Computed values

Crystal, System, Method, Remark, Bond length C-H [Å], Bond length C-N [Å], Bond length C-C [Å], Height above the adsorbate-free surface's top heavy atom [Å]
"dehydrated amorphous SiO₂ with strained, exposed Si sites and 1.4 free OH/nm²", "C atom (bonded to 2 H, N and C; one of 4 alike) of intact adsorbed Zr(NEtMe)4, coverage 0.69 per nm²", r²SCAN+rVV10, "one small patch, and a learned potential made the glass; the surface is metastable, as it has a lower form; at best metastable, as a reacted form is lower", 1.10, 1.45, 1.51, 2.4